## Ge4S2TeSe in Pm, 1 + 1 superlattice
rVV10 results
arithmetic mean of the Voigt and Reuss shear moduli: 14.44 GPa
polycrystalline Young's modulus (Hill): 36.87 GPa
highest zone-center phonon frequency of the computed cell: 282.0 cm⁻¹
Poisson's ratio (Hill): 0.277

## Sc2TaNbO8 in Cmmm, 1 + 1 superlattice
SevenNet-l3i5+D3(BJ) (machine-learned potential) results
arithmetic mean of the Voigt and Reuss shear moduli: 83.46 GPa
polycrystalline Young's modulus (Hill): 219.6 GPa

## Ru4Zn2SnGe in P4/mmm, 1 + 1 superlattice
PET-OMat-S (machine-learned potential) results
arithmetic mean of the Voigt and Reuss shear moduli: 72.32 GPa
polycrystalline Young's modulus (Hill): 191.1 GPa
elastic stiffness constant C11: 268.1 GPa
elastic stiffness constant C12: 136.8 GPa
elastic stiffness constant C13: 135.3 GPa
elastic stiffness constant C33: 252.6 GPa

## Zn4TeSSe2 in P3m1, 1 + 1 superlattice
PET-MAD-S 1.6 (machine-learned potential) results
arithmetic mean of the Voigt and Reuss shear moduli: 28.85 GPa
polycrystalline Young's modulus (Hill): 74.49 GPa
elastic stiffness constant C11: 98.42 GPa
elastic stiffness constant C12: 42.03 GPa
elastic stiffness constant C13: 33.81 GPa
elastic stiffness constant C33: 118.6 GPa

## Cs2HgPbF6 in P4/mmm, 1 + 1 superlattice
SevenNet-l3i5 (machine-learned potential) results
arithmetic mean of the Voigt and Reuss shear moduli: 16.66 GPa
polycrystalline Young's modulus (Hill): 44.58 GPa
Poisson's ratio (Hill): 0.338
vL (polycrystal): 3.386 km/s
transverse elastic wave velocity in the polycrystal: 1.675 km/s
θD from elastic constants: 199.7 K

## PdPtSi2 in P21/m, monoclinic, SL with (m, n) = (1, 1)
MACE-MPA-0 (machine-learned potential) results
arithmetic mean of the Voigt and Reuss shear moduli: 65.69 GPa
polycrystalline Young's modulus (Hill): 173.9 GPa
highest zone-center phonon frequency of the computed cell: 349.0 cm⁻¹
Poisson's ratio (Hill): 0.323
vL (polycrystal): 5.037 km/s
transverse elastic wave velocity in the polycrystal: 2.574 km/s

## Y4AlGaN6 in P-3m1, 1 + 1 superlattice
PET-OMAD-S (machine-learned potential) results
arithmetic mean of the Voigt and Reuss shear moduli: 61.36 GPa
polycrystalline Young's modulus (Hill): 165.0 GPa
elastic stiffness constant C11: 289.7 GPa
elastic stiffness constant C12: 139.7 GPa
elastic stiffness constant C13: 98.89 GPa
elastic stiffness constant C33: 334.5 GPa

## ordered In0.5Ga0.5P0.5Sb0.25As0.25 in P3m1, trigonal, SL with (m, n) = (1, 1)
PBEsol results
remark: doubtful
arithmetic mean of the Voigt and Reuss shear moduli: 30.40 GPa
polycrystalline Young's modulus (Hill): 78.03 GPa
elastic stiffness constant C11: 102.5 GPa
elastic stiffness constant C12: 39.43 GPa
elastic stiffness constant C13: 30.93 GPa
elastic stiffness constant C33: 134.1 GPa

## ordered Hf0.5Ti0.5VCN in P4/mmm, tetragonal, SL with (m, n) = (1, 1)
GFN1-xTB (tight binding) results
arithmetic mean of the Voigt and Reuss shear moduli: 117.3 GPa
polycrystalline Young's modulus (Hill): 300.8 GPa
elastic stiffness constant C11: 368.8 GPa
elastic stiffness constant C12: 208.9 GPa
elastic stiffness constant C13: 94.77 GPa
elastic stiffness constant C33: 542.4 GPa

## AlInB2Sb4 in P-4m2, 1 + 1 superlattice
PET-MAD-S 1.6 (machine-learned potential) results
arithmetic mean of the Voigt and Reuss shear moduli: 36.72 GPa
polycrystalline Young's modulus (Hill): 92.88 GPa
elastic stiffness constant C11: 109.2 GPa
elastic stiffness constant C12: 33.19 GPa
elastic stiffness constant C13: 47.74 GPa
elastic stiffness constant C33: 119.6 GPa

## wurtzite GaAs in P63mc
MACE-MPA-0+D3(BJ) (machine-learned potential) results
arithmetic mean of the Voigt and Reuss shear moduli: 34.67 GPa
polycrystalline Young's modulus (Hill): 90.35 GPa
elastic stiffness constant C11: 123.8 GPa
elastic stiffness constant C12: 57.83 GPa
elastic stiffness constant C13: 41.01 GPa
elastic stiffness constant C33: 161.7 GPa
experiment: GaAs (F-43m): Young's modulus 116 GPa; GaAs (phase not stated): shear modulus 46.6 GPa (isotropic average)

## Li2MgAg in Pmmm, orthorhombic, SL with (m, n) = (3, 3)
SevenNet-0 (machine-learned potential) results
arithmetic mean of the Voigt and Reuss shear moduli: 10.03 GPa
polycrystalline Young's modulus (Hill): 27.04 GPa
Poisson's ratio (Hill): 0.348
vL (polycrystal): 3.592 km/s
transverse elastic wave velocity in the polycrystal: 1.733 km/s
θD from elastic constants: 220.6 K

## ordered GaAs0.5P0.5 in P-4m2, tetragonal, SL with (m, n) = (2, 2)
GFN1-xTB (tight binding) results
arithmetic mean of the Voigt and Reuss shear moduli: 32.21 GPa
polycrystalline Young's modulus (Hill): 82.53 GPa
Poisson's ratio (Hill): 0.281
empirically estimated Vickers hardness: 4.864 GPa
vL (polycrystal): 4.910 km/s
transverse elastic wave velocity in the polycrystal: 2.710 km/s

## ordered NiSe0.5S0.5 in P-6m2, hexagonal, SL with (m, n) = (1, 1)
PET-OMat-S (machine-learned potential) results
arithmetic mean of the Voigt and Reuss shear moduli: 16.35 GPa
polycrystalline Young's modulus (Hill): 46.89 GPa
highest zone-center phonon frequency of the computed cell: 223.8 cm⁻¹
Poisson's ratio (Hill): 0.434
vL (polycrystal): 4.617 km/s
transverse elastic wave velocity in the polycrystal: 1.576 km/s

## Ti2TaNbMo4 in P2/m, 1 + 1 superlattice
MACE-MPA-0 (machine-learned potential) results
arithmetic mean of the Voigt and Reuss shear moduli: 65.02 GPa
polycrystalline Young's modulus (Hill): 177.0 GPa

## ordered NaAgTe0.5Se0.5 in P4mm, tetragonal, SL with (m, n) = (1, 1)
PBEsol results
arithmetic mean of the Voigt and Reuss shear moduli: 15.21 GPa
polycrystalline Young's modulus (Hill): 40.05 GPa
highest zone-center phonon frequency of the computed cell: 165.1 cm⁻¹

## HfTiCO in R3m
SevenNet-0 (machine-learned potential) results
arithmetic mean of the Voigt and Reuss shear moduli: 55.56 GPa
polycrystalline Young's modulus (Hill): 150.4 GPa
elastic stiffness constant C11: 279.8 GPa
elastic stiffness constant C12: 153.2 GPa
elastic stiffness constant C13: 125.0 GPa
elastic stiffness constant C33: 205.0 GPa

## In2B2N2SbAs in R3m, rhombohedral, SL with (m, n) = (1, 1)
PET-OMat-S (machine-learned potential) results
arithmetic mean of the Voigt and Reuss shear moduli: 51.10 GPa
polycrystalline Young's modulus (Hill): 130.0 GPa
elastic stiffness constant C11: 178.6 GPa
elastic stiffness constant C12: 56.95 GPa
elastic stiffness constant C13: 41.50 GPa
elastic stiffness constant C33: 218.7 GPa

## Hf2Zr2CN3 in Cm, monoclinic, SL with (m, n) = (4, 4)
PET-OMat-S (machine-learned potential) results
arithmetic mean of the Voigt and Reuss shear moduli: 145.8 GPa
polycrystalline Young's modulus (Hill): 362.9 GPa
Poisson's ratio (Hill): 0.245
vL (polycrystal): 6.519 km/s
transverse elastic wave velocity in the polycrystal: 3.790 km/s
θD from elastic constants: 544.8 K

## ordered ZrTa0.5Nb0.5CN in Pm, monoclinic, SL with (m, n) = (1, 1)
PET-OMat-S (machine-learned potential) results
arithmetic mean of the Voigt and Reuss shear moduli: 147.8 GPa
polycrystalline Young's modulus (Hill): 371.9 GPa
Poisson's ratio (Hill): 0.258
vL (polycrystal): 7.124 km/s
transverse elastic wave velocity in the polycrystal: 4.067 km/s
θD from elastic constants: 590.9 K

## Al3Ga3P2As2Sb2 in Pm, monoclinic, SL with (m, n) = (1, 1)
PET-MAD-S 1.6 (machine-learned potential) results
arithmetic mean of the Voigt and Reuss shear moduli: 37.64 GPa
polycrystalline Young's modulus (Hill): 94.47 GPa

## HfTiH4 in P4/mmm, 1 + 1 superlattice
MACE-MPA-0 (machine-learned potential) results
remark: doubtful: it relaxed to a cell whose proportions differ from the given one's by over 8%
arithmetic mean of the Voigt and Reuss shear moduli: 61.68 GPa
polycrystalline Young's modulus (Hill): 164.7 GPa
Poisson's ratio (Hill): 0.335
vL (polycrystal): 5.587 km/s
transverse elastic wave velocity in the polycrystal: 2.785 km/s
θD from elastic constants: 464.8 K

## Cd3HgS2Te2 in P3m1
Stillinger-Weber (force field) results
arithmetic mean of the Voigt and Reuss shear moduli: 23.59 GPa
polycrystalline Young's modulus (Hill): 60.88 GPa
elastic stiffness constant C11: 76.18 GPa
elastic stiffness constant C12: 31.46 GPa
elastic stiffness constant C13: 32.31 GPa
elastic stiffness constant C33: 92.91 GPa

## Janus SnSSe in P3m1, trigonal
PBE+D3(BJ) results
arithmetic mean of the Voigt and Reuss shear moduli: 21.19 GPa
polycrystalline Young's modulus (Hill): 52.82 GPa
elastic stiffness constant C11: 113.1 GPa
elastic stiffness constant C12: 30.58 GPa
elastic stiffness constant C13: 15.40 GPa
elastic stiffness constant C33: 30.49 GPa